formula; case; method; me* [m₀]
BiSb₅Te₉; sheet; DFT-PBE; 0.09